Computed values

Q: What does r²SCAN+rVV10 give for YMg2SbN4 (space group P2/c, #13)?
A: The B_0 is 170 GPa.